Computed values

With the study of a defect in HSE06 (with r2SCAN's lattice and size correction), we obtain for interstitial H in Ag2GeO3 (P212121) an E_f(H_i⁺, E_F = E_VBM) from HSE06 referenced to H2(g) of -0.81 eV.